First-principles data

We ran PBE on CaCu2ZrSn2 [R3m] and found that its volume per atom is 21.8 Å³/atom.
When ordered W0.25Mo0.75 [P4/mmm, #123] is calculated with LAK, the volume per atom is 16.3 Å³/atom.
When the barium vanadium ruthenium oxide Ba2VRuO6 [P4/mmm, #123] is calculated with PET-OMat-S (machine-learned potential), the volume per atom is 13.0 Å³/atom.
When S2SeSn4Te [Pm, #6] is calculated with rVV10, the volume per atom is 29.0 Å³/atom.
We ran PBE on the Co-Pd-Ni compound Co3Pd5Ni2 [P3m1, #156] (uniaxial strain ε = +1.5% along [11-20]) and found that its volume per atom is 13.4 Å³/atom.
We ran Stillinger-Weber (force field) on ordered Hg0.5Zn0.5Se [P3m1, #156] (pressurized to 0.5 GPa) and found that its volume per atom is 25.1 Å³/atom.
When the nickel zirconium oxide NiZrO3 [R3c, #161] is calculated with SevenNet-l3i5 (machine-learned potential), the volume per atom is 11.7 Å³/atom.
When B7N8Sc [Cm, #8] is calculated with r2SCAN+D3(BJ), the volume per atom is 9.4 Å³/atom.